Simulation summary

According to r2SCAN, a P-on-In antisite in zinc-blende InP (M_tot = 1 μ_B at q = +1, M_tot = 0 μ_B at q = 0, metastable state at q = 0) (remark: this method missed its lab check) has a transition level above valence band (+1/0) of 0.88 eV and a transition level below conduction band (+1/0) of 0.15 eV.
At the r2SCAN+rVV10+SOC level, tantalum ad-atom on a single freestanding sheet of 2H-phase MoS2 (remark: the same atoms are lower as another defect; such values missed their lab check) shows a transition level above valence band (+1/0) of 0.83 eV, a transition level below conduction band (+1/0) of 0.90 eV and a transition level relative to the vacuum level (+1/0) of -5.29 eV.
At the DD-r2SCAN level, a defect pair of F at an interstitial site and substitutional Al on the Si site in low quartz (SiO2) (overall spin moment 0 μB when the defect charge is 0, 1 μB when it is -1) (remark: the same atoms are lower as another defect) shows a transition level above valence band (0/-1) of 3.83 eV and a transition level below conduction band (0/-1) of 6.75 eV.
At the HSE06 level, substitutional Na on the Al site in alpha-Al2O3 (R-3c, no. 167) (overall spin moment 2 μB when the defect charge is 0, 1 μB when it is -1) shows a transition level above valence band (0/-1) of 1.17 eV and a transition level below conduction band (0/-1) of 6.94 eV.
At the DD-RSH-CAM level, substitutional W on the Mg site in tetragonal ordered Mg0.5Zn0.5Se (P-4m2, no. 115) (ordered phase of the alloy) (remark: spin-orbit coupling matters here, and is left out; less sure for a partly filled d or f shell; a charge may not be stable) shows a transition level above valence band (+3/+2) of 0.03 eV and a transition level below conduction band (+3/+2) of 3.72 eV.
At the G0W0@r2SCAN + r2SCAN relaxation energies level, Ar at an interstitial site in monoclinic Al7BN8 (Cm, no. 8) (ordered phase of the alloy) (remark: the carriers may be the host's own; a lower state may be missing; the guest may have taken a host atom's site; an unsure finite-size correction; the host's gap may be too narrow; not converged with the cell's size; not checked against measurements) shows a transition level above valence band (+3/+2) of 1.14 eV.
At the r2SCAN level, a defect pair of vanadium at an interstitial site and substitutional Au in diamond cubic Si (Fd-3m, no. 227) (overall spin moment 2 μB when the defect charge is 0, 3 μB when it is -1) (remark: this method missed its lab check) shows a transition level above valence band (0/-1) of 0.59 eV and a transition level below conduction band (0/-1) of 0.19 eV.
At the r2SCAN level, substitutional Ru on the Si site in 4H-SiC (Si(h) site, total magnetization 0 μ_B (q = 0) and 1 μ_B (q = -1)) (remark: this method missed its lab check) shows a transition level above valence band (0/-1) of 2.35 eV and a transition level below conduction band (0/-1) of 0.26 eV.
According to DD-r2SCAN, Al on Sc's site in cubic Sc2O3 (Ia-3) (on the Sc site with 6 O neighbours at a mean 2.12 Å, net spin 1 μB at charge +1 and 0 μB at charge 0, in a metastable form at charge +1) (remark: the host itself traps this carrier about as well) has a transition level above valence band (+1/0) of 0.90 eV and a transition level below conduction band (+1/0) of 5.81 eV.
At the HSE06 level, a defect pair of a Ga vacancy and a Zn-on-Ga antisite in monoclinic InGaZnO4 (P2/m, no. 10) (cation-ordered structure, total magnetic moment 2 μB for q = 0 and 1 μB for q = -1) shows a transition level above valence band (0/-1) of 1.60 eV and a transition level below conduction band (0/-1) of 1.42 eV.
According to DD-RSH-CAM, substitutional Cu on the Si site in hafnon (HfSiO4) (remark: less sure for a partly filled d or f shell; this method missed its lab check) has a transition level above valence band (-1/-2) of 3.45 eV, a transition level below conduction band (-1/-2) of 5.45 eV, a transition level above valence band (-2/-3) of 7.70 eV and a transition level below conduction band (-2/-3) of 1.19 eV.
According to r2SCAN+rVV10, Ti substituting for S in free-standing monolayer 1T-HfS2 (remark: such values missed their lab check) has a transition level above valence band (+2/+1) of 0.70 eV, a transition level below conduction band (+2/+1) of 0.92 eV and a transition level relative to the vacuum level (+2/+1) of -6.00 eV.